ordered Ge₀.₃₇₅Si₀.₆₂₅ (P3m1) (-3% biaxial strain in the (0001) plane) was studied in LDA (remark: doubtful: the gap is so narrow that the bands may be crossed or inverted), where its calculated E_gap equals 0.09 eV. Within GW (G₀W₀@PBE), rock salt NaCl (Fm3̄m) is found to have a calculated E_gap of 8.14 eV. Experimentally, NaCl (Fm-3m) has a band gap of 8.6 eV (NaCl structure).